DFT results

Formula, Symmetry, Method, Bulk modulus [GPa]
GaAuBi2, R3m, DFT-HSE06, 44
CaMg3As2N6, P1, DFT-PBEsol, 127